Simulation summary

| crystal | functional | bond length r(Ti–Br) (reactant 1, reacting bond) [Å] | Mayer bond index for the Ti-Br bond that reacts in the first reactant | Hirshfeld charge q_Ti in reactant 1 [e] | length of the reacting Al–Cl bond in the second reactant [Å] | Al-Cl Mayer BO (reacting bond, reactant 2) | net atomic charge of Al in the second reactant from Hirshfeld analysis [e] |
|---|---|---|---|---|---|---|---|
| homogeneous gas reaction in which TiBr4 and Al(CH3)2Cl swap ligands to yield TiBr3Cl and Al(CH3)2Br | ωB97X-D3(BJ) | 2.30 | 1.24 | 0.30 | 2.11 | 1.14 | 0.58 |